Computed values

amorphous carbon-hydrogen (90 at.% C and 10 at.% H, mass density 2.359 g cm⁻³) | r2SCAN+rVV10 (remark: a learned potential made the glass) | Young's modulus: 307 GPa | average coordination number: 3.23 | average distance between bonded atoms: 1.454 angstrom | formation energy E_f: 0.500 eV/atom | scalar pressure: 3.9 GPa
a-Ag18S62Si20 | r2SCAN+rVV10 (remark: a learned potential made the glass) | mass density (ρ): 3.368 g/cm3 | Young's modulus: 30.6 GPa | average coordination number: 3.23 | average distance between bonded atoms: 2.338 angstrom | formation energy E_f: -0.384 eV/atom